Simulation summary

With PBEsol, we obtain for a Li_Nb center (3-fold site) in hexagonal perovskite Nb4Ba5O15 (substituted fraction x = 1/4) a theoretical gap between filled and empty levels of 0.000 eV.
With PET-OMat-S (machine-learned potential), we obtain for a Bi_As center in SC16 gallium monoarsenide (Pa-3) (substituted fraction x = 1/16) a substitution energy of 0.95 eV.